Computed values

Task: estimate the PBEsol result for ZrHfSiO6 (space group P2) (at 1.5 GPa).
Answer: mean electron mass 0.60 m_e